DFT results

[MoF₄(H₂O)₂] in water, octahedral, spin multiplicity 3 / B3LYP-D4/C-PCM with no outer waters (remark: a structure keeps a stray imaginary mode) / bond length from Mo to F: 1.928 Å / bond length from Mo to water: 2.147 Å